Computed values

1. Ba2H6MnO6 [P21/c, No. 14]: r2SCAN+U shear elastic modulus 20 GPa, Young's modulus 53 GPa
2. ScFe2B2 [Cmmm]: r²SCAN shear elastic modulus 118 GPa, Young's modulus 285 GPa
3. AgCdGaTe3 [Cm, No. 8]: r2SCAN+rVV10 shear elastic modulus 15 GPa, Young's modulus 41 GPa
4. KCu5V3O13 [P-1]: r2SCAN+U shear elastic modulus 37 GPa, Young's modulus 98 GPa
5. CaLaN4 [P4/mmm]: r²SCAN shear elastic modulus 37 GPa, Young's modulus 100 GPa
6. Gd5Te7 [C2/m]: r²SCAN shear elastic modulus 25 GPa, Young's modulus 63 GPa
7. AcAl3Pt [I4mm, No. 107]: r²SCAN shear elastic modulus 48 GPa, Young's modulus 123 GPa
8. testibiopalladite (PdSbTe): PBEsol shear elastic modulus 37 GPa, Young's modulus 98 GPa
9. LuO4W [P2/c, No. 13]: r2SCAN+U shear elastic modulus 76 GPa, Young's modulus 199 GPa
10. C2OsU2 [I4/mmm, No. 139]: r²SCAN shear elastic modulus 60 GPa, Young's modulus 163 GPa
11. C3SiTa6 [P21/m, No. 11]: r²SCAN shear elastic modulus 113 GPa, Young's modulus 296 GPa
12. Ca10O24P6S [P-3, No. 147]: r²SCAN shear elastic modulus 47 GPa, Young's modulus 119 GPa